DFT results

Q: What does r2SCAN+U+rVV10 give for TiOBr (Pmmn) (at 600 K)?
A: The median group velocity v_g of the heat carriers in the most thermally resistive direction is 1.5 km s⁻¹ and the τ_median of heat carriers along the axis of smallest κ is 30 ps.

Task: estimate the r2SCAN+rVV10 result for FrLiPo (P4/nmm) (at 300 K).
Answer: median speed of heat-carrying phonons along the highest-κ direction 0.90 km s⁻¹ and median relaxation time of heat-carrying phonons along the highest-κ direction 12 ps